Calculated properties

r2SCAN meta-GGA predicts that MgAgIn in P-62m has a partial DOS of Ag 4d states at E_F per eV and Ag atom of 0.040, a partial DOS of In 5s states at E_F per eV and In atom of 0.11 and a partial DOS of In 5p states at E_F per eV and In atom of 0.43.
r2SCAN+rVV10 gives Pb6BiSb2I3 in C2/m a partial DOS of I 5p states at E_F per eV and I atom of 0.00.
r2SCAN meta-GGA gives dichromium carbide in Pnma a partial DOS of Cr 3d states at E_F per eV and Cr atom of 0.95 and a partial DOS of C 2p states at E_F per eV and C atom of 0.11.
r2SCAN+rVV10 predicts that K2N3 in Fdd2 has a partial DOS of N 2p states at E_F per eV and N atom of 0.008.
r2SCAN meta-GGA predicts that Sc6GeSb2Se3 in C2/m has a partial DOS of Sc 3d states at E_F per eV and Sc atom of 0.59, a partial DOS of Ge 4s states at E_F per eV and Ge atom of 0.002, a partial DOS of Ge 4p states at E_F per eV and Ge atom of 0.067, a partial DOS of Sb 5s states at E_F per eV and Sb atom of 0.003, a partial DOS of Sb 5p states at E_F per eV and Sb atom of 0.090 and a partial DOS of Se 4p states at E_F per eV and Se atom of 0.051.
r2SCAN meta-GGA gives Ba3Mg7Au4 in C2/m a partial DOS of Ba 5d states at E_F per eV and Ba atom of 1.10 and a partial DOS of Au 5d states at E_F per eV and Au atom of 0.048.
r2SCAN meta-GGA gives Ca2Fe5B4 in Fmmm a partial DOS of Ca 3d states at E_F per eV and Ca atom of 0.17, a partial DOS of Fe 3d states at E_F per eV and Fe atom of 0.64 and a partial DOS of B 2p states at E_F per eV and B atom of 0.13.
r2SCAN meta-GGA predicts that SmMo6Se8 in R-3 has a partial DOS of Sm 5d states at E_F per eV and Sm atom of 0.23, a partial DOS of Mo 4d states at E_F per eV and Mo atom of 0.86 and a partial DOS of Se 4p states at E_F per eV and Se atom of 0.28.
r2SCAN meta-GGA gives Ca12Ni6In in Im-3 a partial DOS of Ca 3d states at E_F per eV and Ca atom of 0.30, a partial DOS of Ni 3d states at E_F per eV and Ni atom of 0.28, a partial DOS of In 5s states at E_F per eV and In atom of 0.013 and a partial DOS of In 5p states at E_F per eV and In atom of 1.01.
r2SCAN meta-GGA predicts that BaMgAg in P-62m has a partial DOS of Ba 5d states at E_F per eV and Ba atom of 1.35 and a partial DOS of Ag 4d states at E_F per eV and Ag atom of 0.033.
r2SCAN+rVV10 predicts that Sr2La4Sb3O2 in I4/mmm has a partial DOS of Sr 4d states at E_F per eV and Sr atom of 0.044, a partial DOS of La 5d states at E_F per eV and La atom of 0.54, a partial DOS of La 4f states at E_F per eV and La atom of 0.062, a partial DOS of Sb 5s states at E_F per eV and Sb atom of 0.001, a partial DOS of Sb 5p states at E_F per eV and Sb atom of 0.027 and a partial DOS of O 2p states at E_F per eV and O atom of 0.018.
r2SCAN meta-GGA gives Sr3LaAu4 in Im-3m a partial DOS of Sr 4d states at E_F per eV and Sr atom of 0.69, a partial DOS of La 5d states at E_F per eV and La atom of 1.39, a partial DOS of La 4f states at E_F per eV and La atom of 0.16 and a partial DOS of Au 5d states at E_F per eV and Au atom of 0.069.
r2SCAN meta-GGA predicts that Co4Ni3Pt in Pmma has a partial DOS of Co 3d states at E_F per eV and Co atom of 0.69, a partial DOS of Ni 3d states at E_F per eV and Ni atom of 0.44 and a partial DOS of Pt 5d states at E_F per eV and Pt atom of 0.23.
r2SCAN meta-GGA predicts that HoTl3 in Pm-3m has a partial DOS of Ho 5d states at E_F per eV and Ho atom of 0.68, a partial DOS of Tl 6s states at E_F per eV and Tl atom of 0.072 and a partial DOS of Tl 6p states at E_F per eV and Tl atom of 0.30.
r2SCAN meta-GGA gives Sc3Pt2In3 in P-62m a partial DOS of Sc 3d states at E_F per eV and Sc atom of 0.75, a partial DOS of Pt 5d states at E_F per eV and Pt atom of 0.14, a partial DOS of In 5s states at E_F per eV and In atom of 0.035 and a partial DOS of In 5p states at E_F per eV and In atom of 0.42.
r2SCAN meta-GGA predicts that Sc4Ni2InGe4 in C2/m has a partial DOS of Sc 3d states at E_F per eV and Sc atom of 0.36, a partial DOS of Ni 3d states at E_F per eV and Ni atom of 0.36, a partial DOS of In 5s states at E_F per eV and In atom of 0.009, a partial DOS of In 5p states at E_F per eV and In atom of 0.098, a partial DOS of Ge 4s states at E_F per eV and Ge atom of 0.006 and a partial DOS of Ge 4p states at E_F per eV and Ge atom of 0.14.